First-principles data

InGaZnO4 in the amorphous phase, Zn atom (bonded to 4 O at 1.91 to 2.18 Å), defect-free, quenched sample 5 by HSE06 on r²SCAN geometries (remark: such values missed their lab check; a learned potential made the glass) -> quadrupole coupling C_Q of ⁶⁷Zn 42.9 MHz
a-InGaZnO (In:Ga:Zn = 1:1:4), Zn atom (bonded to 4 O; 2.37 Å from the defect) at interstitial H (charge +1; as a hydroxyl; nearest metals Zn at 2.4 Å, Zn at 2.4 Å, Zn at 2.5 Å, Zn at 2.7 Å and Zn at 2.8 Å) by LAK on r²SCAN geometries (remark: such values missed their lab check; a learned potential made the glass) -> quadrupole coupling C_Q of ⁶⁷Zn -27.7 MHz
a-InGaZnO (In:Ga:Zn = 1:3:6), Zn atom (bonded to 4 O and 1 H; to 5 O without the defect; 2.07 Å from the defect) at an O vacancy holding one H (charge +1; as H on metal; the missing O was bonded to 1 Ga and 3 Zn; nearest metals Ga at 1.7 Å, Zn at 2.1 Å, Zn at 2.4 Å, Zn at 2.8 Å and Zn at 3.3 Å) by LAK on r²SCAN geometries (remark: such values missed their lab check; a learned potential made the glass) -> quadrupole coupling C_Q of ⁶⁷Zn 29.1 MHz
non-crystalline In-Zn oxide of metal composition In:Zn = 1:3, Zn atom (neighbours O at 1.94, 1.97, 1.98 and 2.11 Å; nearest metal Zn at 2.80 Å; 2.64 Å from the defect) at an O vacancy (charge +2; the missing O was bonded to 2 In and 2 Zn; nearest metals In at 2.1 Å, Zn at 2.6 Å, Zn at 2.6 Å, In at 2.7 Å and Zn at 3.2 Å) by LAK on r²SCAN geometries (remark: such values missed their lab check; a learned potential made the glass; includes a lasting rearrangement of the glass; the sign means little, as η is near 1) -> quadrupole coupling C_Q of ⁶⁷Zn -14.8 MHz, field-gradient asymmetry η 0.97